DFT (PBEsol) predicts that Ta3NbO10 (Cm) (-0.8% biaxial strain in the (001) plane) (remark: doubtful) has an electron effective mass of 0.57 electron masses.